First-principles data

| formula | system | method | remark | result |
|---|---|---|---|---|
| HfS2 (P-3m1) with P on 5.56% of the S sites (1.7×10²¹ cm⁻³) | ordered uncharged dopants in a bulk layered crystal, r2SCAN+rVV10-optimized lattice of the undoped material, spin-orbit effects ignored | LAK on r²SCAN+rVV10 geometries | not checked against measurements; the valence band edge is ill-defined | computed centre of gravity of the minority-spin impurity band in the band gap above the top of the valence band 0.26 eV; computed E_min − EV for the minority-spin impurity band in the band gap -0.06 eV; computed top of the minority-spin in-gap impurity band relative to the VBM 0.58 eV; band filling of the minority-spin impurity states in the gap 22 %; P site-projected character of the minority-spin impurity band (IB) within the bandgap 31 %; projection of the spin-down (minority) in-gap impurity band onto the atoms adjacent to P 19 % |
| heavily doped AlP (F-43m) with 1.56% substitution of P by Si ([Si] = 3.8×10²⁰ cm⁻³) | periodic doping, neutral charge state, lattice vectors held at pristine r2SCAN values, -43m symmetry at the dopant, SOC off | TASK on r²SCAN geometries | not checked against measurements; another form is close in energy, and other methods may prefer it; its carriers are neither clearly free nor bound; the valence band edge is ill-defined | computed centre of gravity of the minority-spin impurity band in the band gap above the top of the valence band 0.25 eV; computed E_min − EV for the minority-spin impurity band in the band gap 0.03 eV; computed top of the minority-spin in-gap impurity band relative to the VBM 0.40 eV; band filling of the minority-spin impurity states in the gap 67 %; Si site-projected character of the minority-spin impurity band (IB) within the bandgap 24 %; projection of the spin-down (minority) in-gap impurity band onto the atoms adjacent to Si 17 % |
| zinc-blende SiC (3C, F-43m) with 6.25% O substitution on the Si sublattice (3.0×10²¹ dopants/cm³) | neutral dopants in a periodic supercell, undoped r2SCAN lattice parameters, C2v site symmetry, without SOC | HSE06 on r²SCAN geometries | not checked against measurements | computed centre of gravity of the minority-spin impurity band in the band gap above the top of the valence band 2.30 eV; computed E_min − EV for the minority-spin impurity band in the band gap 2.06 eV; computed top of the minority-spin in-gap impurity band relative to the VBM 2.47 eV; band filling of the minority-spin impurity states in the gap 0.0 %; O site-projected character of the minority-spin impurity band (IB) within the bandgap 9 %; projection of the spin-down (minority) in-gap impurity band onto the atoms adjacent to O 45 % |
| SiC (polytype 4H, P63mc) with 3.8×10²⁰ cm⁻³ of In impurities at 0.781% occupancy of the Si sublattice | uncharged dopants in a regular array, each on a hexagonal site next to 4 carbon atoms, r2SCAN lattice as before doping, 3m symmetry at the dopant, SOC ignored | LAK on r²SCAN geometries | not checked against measurements; another form is close in energy, and other methods may prefer it; its carriers are neither clearly free nor bound; the valence band edge is ill-defined | computed centre of gravity of the minority-spin impurity band in the band gap above the top of the valence band 0.14 eV; computed E_min − EV for the minority-spin impurity band in the band gap 0.04 eV; computed top of the minority-spin in-gap impurity band relative to the VBM 0.21 eV; band filling of the minority-spin impurity states in the gap 29 %; In site-projected character of the minority-spin impurity band (IB) within the bandgap 11 %; projection of the spin-down (minority) in-gap impurity band onto the atoms adjacent to In 28 % |